compound, symmetry, case, functional, theoretical electronic band gap [eV], measured
Hf4PtAg, P4/mmm, -, LDA, 0.00, -
HfMnAu4, "P4/mmm, no. 123", 4 GPa, PBEsol+DMFT, 0.00, -
Sb3AlSe2S2Te2, "Cm, no. 8", -, r²SCAN+D3(BJ), 0.86, -
Zr2AuZn, "P4/mmm, no. 123", -, HSE12s, 0.00, -
YHfPt4Ge2, "P-6m2, no. 187", -, HSE06, 0.00, -
CaTiF6, "Fm-3m, no. 225", +1% uniaxial strain parallel to [110], N12, 4.63, -
alpha-quartz SiO2, "P3_221, no. 154", -, M06-SX, 8.26, "band gap = 9.0 eV (quartz, approximate)"
SnGeMnTe4, Cm, -, HSE06, 0.00, -
AgCuHgSnTe4, "I-4, no. 82", 8 GPa, HSE06, 0.55, -
LiAuO2, "Cmcm, no. 63", -, DD-r²SCANH, 3.00, -
Ti4AuCu, P4/mmm, on the lattice of Ti4NiCu, LAK, 0.00, -
TiPd2In, "Fm-3m, no. 225", -, HISS, 0.00, -